Computed values

Q: What does PBEsol give for GaAlN2 (R3m) (-1% uniaxial strain along [11-20])?
A: The mean atomic volume is 10.9 Å3/atom.

Q: What does r²SCAN give for AlBAs2 (P-4m2) (ε_[001] = -1.6%, uniaxial)?
A: The strain energy is 2.384 meV per atom and the applied uniaxial stress (σ > 0 for tension) is -2.582 GPa.